We ran TASK on an O vacancy near the interface of Al2O3 on In-terminated InP(001) (5.8 Å into the amorphous Al2O3 from interface 2, the lower cation-terminated (001) face of InP against Al2O3, at a site bonded to 3 Al) (remark: one site in one model; the same calculation in HSE06 missed its lab check) and found that its transition level above valence band of InP (+1/0) is 1.25 eV.
We ran HISS on a near-interface V_P at the HfO2/InP(001) interface, In-terminated (4.9 Å into the InP from interface 2, the lower cation-terminated (001) face of InP against HfO2, at a site bonded to 4 In) (remark: one site in one model; a metastable level in HSE06; the same calculation in HSE06 missed its lab check) and found that its transition level above valence band of InP (+1/0) is 1.33 eV and its transition level above valence band of InP (0/-1) is 0.98 eV.